First-principles data

Q: What does r²SCAN give for Cu₂Si (Cm)?
A: The imaginary part of the interband dielectric function at 0.5 eV is 80, the imaginary part of the interband dielectric function at 0.75 eV is 73, the imaginary part of the interband dielectric function at 1 eV is 51, the imaginary part of the interband dielectric function at 1.25 eV is 41, the imaginary part of the interband dielectric function at 1.5 eV is 30 and the imaginary part of the interband dielectric function at 2 eV is 26.

Task: estimate the r²SCAN result for Zr₄AuAlN₂ (P6̄m2).
Answer: imaginary part of the interband dielectric function at 0.5 eV 39, imaginary part of the interband dielectric function at 0.75 eV 25, imaginary part of the interband dielectric function at 1 eV 39, imaginary part of the interband dielectric function at 1.25 eV 39, imaginary part of the interband dielectric function at 1.5 eV 30 and imaginary part of the interband dielectric function at 2 eV 18

Q: What does r²SCAN give for Hf2CuAl3 (R-3m)?
A: The imaginary part of the interband dielectric function at 0.5 eV is 55, the imaginary part of the interband dielectric function at 0.75 eV is 47, the imaginary part of the interband dielectric function at 1 eV is 27, the imaginary part of the interband dielectric function at 1.25 eV is 23, the imaginary part of the interband dielectric function at 1.5 eV is 23 and the imaginary part of the interband dielectric function at 2 eV is 18.

Task: estimate the r²SCAN result for BaPdGe₂ (Pmmn).
Answer: imaginary part of the interband dielectric function at 3 eV 11 and imaginary part of the interband dielectric function at 5 eV 6.0

Task: estimate the r²SCAN result for Y₂Pt₉Sb (P4/mmm).
Answer: imaginary part of the interband dielectric function at 3 eV 19 and imaginary part of the interband dielectric function at 5 eV 9.7

Q: What does r²SCAN give for Sc₄MgIr₂Cu (R3̄m)?
A: The imaginary part of the interband dielectric function at 0.5 eV is 55, the imaginary part of the interband dielectric function at 0.75 eV is 40, the imaginary part of the interband dielectric function at 1 eV is 30, the imaginary part of the interband dielectric function at 1.25 eV is 17, the imaginary part of the interband dielectric function at 1.5 eV is 11 and the imaginary part of the interband dielectric function at 2 eV is 12.

Task: estimate the r2SCAN+rVV10 result for CdPaI2F6 (Cmmm).
Answer: imaginary part of the interband dielectric function at 0.5 eV 0.19, imaginary part of the interband dielectric function at 0.75 eV 0.05, imaginary part of the interband dielectric function at 1 eV 0.05, imaginary part of the interband dielectric function at 1.25 eV 0.03, imaginary part of the interband dielectric function at 1.5 eV 0.03 and imaginary part of the interband dielectric function at 2 eV 0.10

Task: estimate the r²SCAN result for DyAuSn (P6₃mc).
Answer: imaginary part of the interband dielectric function at 0.5 eV 0.69, imaginary part of the interband dielectric function at 0.75 eV 6.7, imaginary part of the interband dielectric function at 1 eV 19, imaginary part of the interband dielectric function at 1.25 eV 15, imaginary part of the interband dielectric function at 1.5 eV 14 and imaginary part of the interband dielectric function at 2 eV 31

Task: estimate the r²SCAN result for Zn3Sb2 (P-421m).
Answer: imaginary part of the interband dielectric function at 0.5 eV 8.3, imaginary part of the interband dielectric function at 0.75 eV 7.2, imaginary part of the interband dielectric function at 1 eV 7.0, imaginary part of the interband dielectric function at 1.25 eV 7.1, imaginary part of the interband dielectric function at 1.5 eV 9.8 and imaginary part of the interband dielectric function at 2 eV 18

Q: What does r²SCAN give for Rb₃Li₂GaF₉ (P3̄m1)?
A: The imaginary part of the interband dielectric function at 0.5 eV is 4.5, the imaginary part of the interband dielectric function at 0.75 eV is 2.0, the imaginary part of the interband dielectric function at 1 eV is 0.48, the imaginary part of the interband dielectric function at 1.25 eV is 0.29, the imaginary part of the interband dielectric function at 1.5 eV is 0.11 and the imaginary part of the interband dielectric function at 2 eV is 0.03.

Task: estimate the r²SCAN result for Sr₂AuSn (P4/mmm).
Answer: imaginary part of the interband dielectric function at 0.5 eV 35, imaginary part of the interband dielectric function at 0.75 eV 20, imaginary part of the interband dielectric function at 1 eV 14, imaginary part of the interband dielectric function at 1.25 eV 14, imaginary part of the interband dielectric function at 1.5 eV 12 and imaginary part of the interband dielectric function at 2 eV 13

Q: What does r²SCAN give for Sc₄Pt₅Cu (P4/mmm)?
A: The imaginary part of the interband dielectric function at 0.5 eV is 33, the imaginary part of the interband dielectric function at 0.75 eV is 30, the imaginary part of the interband dielectric function at 1 eV is 26, the imaginary part of the interband dielectric function at 1.25 eV is 18, the imaginary part of the interband dielectric function at 1.5 eV is 14 and the imaginary part of the interband dielectric function at 2 eV is 11.

Task: estimate the r²SCAN result for Ca2Pd3Au (R-3m).
Answer: imaginary part of the interband dielectric function at 0.5 eV 35, imaginary part of the interband dielectric function at 0.75 eV 37, imaginary part of the interband dielectric function at 1 eV 39, imaginary part of the interband dielectric function at 1.25 eV 25, imaginary part of the interband dielectric function at 1.5 eV 27 and imaginary part of the interband dielectric function at 2 eV 15

Task: estimate the r²SCAN result for Pd3Au2Sn2 (C2/m).
Answer: imaginary part of the interband dielectric function at 0.5 eV 64, imaginary part of the interband dielectric function at 0.75 eV 45, imaginary part of the interband dielectric function at 1 eV 35, imaginary part of the interband dielectric function at 1.25 eV 24, imaginary part of the interband dielectric function at 1.5 eV 18 and imaginary part of the interband dielectric function at 2 eV 14

Q: What does r²SCAN give for La₂Ir₄SnGe₃ (P4̄m2)?
A: The imaginary part of the interband dielectric function at 0.5 eV is 27, the imaginary part of the interband dielectric function at 0.75 eV is 35, the imaginary part of the interband dielectric function at 1 eV is 39, the imaginary part of the interband dielectric function at 1.25 eV is 28, the imaginary part of the interband dielectric function at 1.5 eV is 24 and the imaginary part of the interband dielectric function at 2 eV is 15.

Task: estimate the r²SCAN result for MgZr₄ (I4/m).
Answer: imaginary part of the interband dielectric function at 3 eV 16 and imaginary part of the interband dielectric function at 5 eV 6.4